Simulation summary

Calculations on LiMg$_{2}$InTe$_{4}$ in Pmn2$_{1}$ with r2SCAN+rVV10 yield an incompressibility of 32 GPa.

With DFT (r2SCAN), we obtain for Pa$_{2}$Ni$_{9}$P in R3m an incompressibility of 198 GPa.

Calculations on In3GaBi4 in P-43m with r2SCAN+rVV10 yield an incompressibility of 23 GPa.

With DFT (r2SCAN), we obtain for SrNiO$_{2}$ in P2$_{1}$2$_{1}$2$_{1}$ an incompressibility of 71 GPa.

Calculations on Li3CuGa4Si8O24 in P1 with DFT (r2SCAN) yield an incompressibility of 115 GPa.

With r2SCAN+rVV10, we obtain for BaAc7Sb5Te2Se in Pmmm an incompressibility of 53 GPa.

With DFT (r2SCAN), we obtain for Na$_{2}$TaW$_{5}$N$_{8}$ in P6$_{3}$/mmc an incompressibility of 252 GPa.

Calculations on CaFe$_{4}$Si$_{2}$ in P4$_{2}$/mnm with DFT (r2SCAN) yield an incompressibility of 110 GPa.

With r2SCAN+rVV10, we obtain for LiZnIn$_{7}$Te$_{8}$ in R3m an incompressibility of 24 GPa.

Calculations on ordered YTe$_{0.5}$Se$_{0.5}$ in P6$_{3}$/mmc with r2SCAN+rVV10 yield an incompressibility of 78 GPa.

Calculations on Sr$_{2}$ZnO$_{2}$Cl$_{2}$ in I4/mmm with DFT (r2SCAN) yield an incompressibility of 64 GPa.

Calculations on Hf$_{8}$C$_{2}$O in C2/m with DFT (r2SCAN) yield an incompressibility of 154 GPa.